First-principles data

Within PBEsol, As_Ge in A15 V3Ge (substituted fraction x = 1/8) is found to have a density of states within about 0.4 eV of the Fermi level of 1.234 states/eV per atom.
Within r2SCAN, Zr_i^× in HfZr2Cu in P4/mmm (32 atoms per supercell) is found to have a density of states within about 0.4 eV of the Fermi level of 0.942 states/eV per atom.
Bi_Sn in Zr2Sn in P4/nmm (substituted fraction x = 1/8) was studied in HSE06, where its density of states within about 0.4 eV of the Fermi level equals 0.623 states/eV per atom.
Zn_Al (site 1 of 4) in Co3Cu4Al7 in P4/mmm (14.3% Zn doping) was studied in PBEsol, where its density of states within about 0.4 eV of the Fermi level equals 0.368 states/eV per atom, its spin polarisation near the Fermi level equals -0.95 % and its largest spin moment on one atom equals 0.498 μB.
Within AM05, Sr6N2OF3 in C2/m is found to have a density of states within about 0.4 eV of the Fermi level of 0.251 states/eV per atom.
A neutral Zn vacancy (site 1 of 3) in Y2Au4Zn5 in Fmmm (33-atom cell) was studied in HSE06, where its density of states within about 0.4 eV of the Fermi level equals 0.303 states/eV per atom.
Within MS-PBEl, Ga_In^× in In2GaBSb4 in Pmm2 (32 atoms per supercell) is found to have a density of states within about 0.4 eV of the Fermi level of 0.072 states/eV per atom.
Y5AgCu2 in I4/mcm was studied in HSE06, where its density of states within about 0.4 eV of the Fermi level equals 0.938 states/eV per atom.
Within PBEsol, Hf4Zr3C2N5 in P1 is found to have a density of states within about 0.4 eV of the Fermi level of 0.273 states/eV per atom.
Within r2SCAN, Ru_Ge in inverse Heusler Fe2CoGe (substituted fraction x = 1/8) is found to have a density of states within about 0.4 eV of the Fermi level of 0.623 states/eV per atom, a spin polarisation near the Fermi level of -31.94 % and a largest spin moment on one atom of 2.875 μB.
Within PBEsol, Cd_Al (next to 6 Al and 8 Fe) in Fe2NiAl3 in P4/mmm (substituted fraction x = 1/12) is found to have a density of states within about 0.4 eV of the Fermi level of 0.821 states/eV per atom, a spin polarisation near the Fermi level of -40.93 %, a net spin moment of the cell of 4.41 μB and a largest spin moment on one atom of 0.603 μB.
Within r2SCAN, Fe_Ni (site 2 of 3) in NiAl (nickel monoaluminide) in P3m1 (8.33% Fe doping) is found to have a density of states within about 0.4 eV of the Fermi level of 0.552 states/eV per atom, a spin polarisation near the Fermi level of -24.66 %, a net spin moment of the cell of 4.463 μB and a largest spin moment on one atom of 3.077 μB.
LaPd4Sn2 in I4/mcm was studied in WC, where its density of states within about 0.4 eV of the Fermi level equals 0.487 states/eV per atom.
Within r2SCAN, Vac_Ba^× (4-fold site) in Ba2Ag in P31m (27 atoms per supercell) is found to have a density of states within about 0.4 eV of the Fermi level of 1.054 states/eV per atom.
La2AuCu4Si3 in C222 was studied in PBEsol, where its density of states within about 0.4 eV of the Fermi level equals 0.440 states/eV per atom.
Zr2Co2Ga in C2/m was studied in r2SCAN, where its density of states within about 0.4 eV of the Fermi level equals 0.888 states/eV per atom.
Within r2SCAN, Se_S (4-fold site) in Nb6SnS8 in P-3 (substituted fraction x = 1/24) is found to have a density of states within about 0.4 eV of the Fermi level of 0.233 states/eV per atom.
Ga3AlNAs3 in Pmm2 was studied in HSE06, where its density of states within about 0.4 eV of the Fermi level equals 0.017 states/eV per atom.
Within rVV10, Hf3Zr2S6Te4 in Cm is found to have a density of states within about 0.4 eV of the Fermi level of 0.241 states/eV per atom.
Within r2SCAN, Sn_Al in Nb2WAlC2 in P63mc (substituted fraction x = 1/8) is found to have a density of states within about 0.4 eV of the Fermi level of 0.409 states/eV per atom.
CaMgPd in Pnma was studied in PBEsol, where its density of states within about 0.4 eV of the Fermi level equals 0.410 states/eV per atom.
A neutral Ag interstitial in Mg5RhAg in P4/mmm (28-atom cell) was studied in optB88-vdW, where its density of states within about 0.4 eV of the Fermi level equals 0.405 states/eV per atom.
Pt_Ga in Heusler FeCo2Ga (substituted fraction x = 1/8) was studied in r2SCAN, where its density of states within about 0.4 eV of the Fermi level equals 0.460 states/eV per atom, its spin polarisation near the Fermi level equals -25.93 %, its net spin moment of the cell equals 44.66 μB and its largest spin moment on one atom equals 3.015 μB.
Within r2SCAN, Nb_Ta (11-fold site) in Ta5Cu4Ge4 in P-1 (substituted fraction x = 1/10) is found to have a density of states within about 0.4 eV of the Fermi level of 0.282 states/eV per atom.
Within HSE06, Ti7AgC8 in P4/mmm (far configuration) is found to have a density of states within about 0.4 eV of the Fermi level of 0.172 states/eV per atom.
As_i^× in Sc5TiAs6 in C2/m (36 atoms per supercell) was studied in HSE03, where its density of states within about 0.4 eV of the Fermi level equals 0.287 states/eV per atom.
Hf8InGaC4Te2 in Imm2 was studied in N12, where its density of states within about 0.4 eV of the Fermi level equals 0.266 states/eV per atom.
HfZrCTe in P63mc was studied in r2SCAN+SOC, where its density of states within about 0.4 eV of the Fermi level equals 0.248 states/eV per atom.
Ni_Zn (site 4 of 5) in Sr2CuZn7 in C222 (substituted fraction x = 1/21) was studied in PBEsol, where its density of states within about 0.4 eV of the Fermi level equals 0.519 states/eV per atom.
A neutral Bi vacancy in PtPdAuBi in F-43m (32-atom cell) was studied in HSE12 (remark: doubtful), where its density of states within about 0.4 eV of the Fermi level equals 0.304 states/eV per atom.
Within WC, Co3CuAl4 in P2/m is found to have a density of states within about 0.4 eV of the Fermi level of 0.556 states/eV per atom.
Mn2CoIn in F-43m was studied in PBEsol (remark: doubtful), where its density of states within about 0.4 eV of the Fermi level equals 0.735 states/eV per atom, its spin polarisation near the Fermi level equals 19.18 % and its largest spin moment on one atom equals 3.101 μB.